Crystal, Symmetry, System, Method, Remark, Result
PtAu, P-6m2, +1% uniaxial strain along [0001], MS2, -, cell volume per atom 15.9 Å³ per atom
CdMn2ZnTe4, Cm, -, MACE-MPA-0 (machine-learned potential), -, cell volume per atom 33.1 Å³ per atom
TaN, P63mc, -, r²SCAN, -, density of states within about 0.2 eV of the Fermi energy 0.191 states/eV per atom; mean Fermi velocity ⟨v_F⟩ 2.914 10⁵ m/s
CrFePtAu, Pmm2, -, SevenNet-0 (machine-learned potential), -, Γ-point frequency of the computational cell's topmost phonon branch 217.0 cm-1
LiScO2 (lithium scandium oxide), P41212, -, PBEsol, -, D_calc 2.732 g cm⁻³; mean nearest-neighbour distance 1.957 Å; lattice constant a 5.571 Å; c 6.571 Å; ⟨d⟩ from the Sc site to its 4 NNs 1.972 Å
Ca2Ir2O5, P4/mmm, -, PBEsol, -, D_calc 7.775 g cm⁻³; mean nearest-neighbour distance 2.112 Å; lattice constant a 5.523 Å; c 3.813 Å; ⟨d⟩ from the Ca site to its 10 NNs 2.736 Å
NbTiSe3Te, P3m1, +0.75% biaxial strain in the (0001) plane, r2SCAN+rVV10, "doubtful: the average over energy may be far from the value at the Fermi level itself, and can even change the other way", density of states within about 0.2 eV of the Fermi energy 0.791 states/eV per atom
B6N5P, Cm, +2% equibiaxial strain in (010), r2SCAN+D3(BJ)-ATM, -, cell volume per atom 7.0 Å³ per atom
Pb4SSe2Te, Pm, -, optB88-vdW, -, directional harmonic mean hole mass ⟨1/m_h*⟩⁻¹ 0.247 m_e
Ru2Pd2GeSi3, Pm, -, PET-OMat-S (machine-learned potential), -, G_H 73.13 GPa; modulus of elasticity (Hill average) 190.0 GPa
ordered W0.5Mo0.5, Cmmm, -2.4% equibiaxial strain in (001), EAM (force field), -, cell volume per atom 15.4 Å³ per atom
HfSn3O8, P-4m2, -, PBE, -, D_calc 7.768 g cm⁻³; mean nearest-neighbour distance 2.048 Å; lattice constant a 3.597 Å; c 10.95 Å; ⟨d⟩ from the Sn site to its 4 NNs 2.052 Å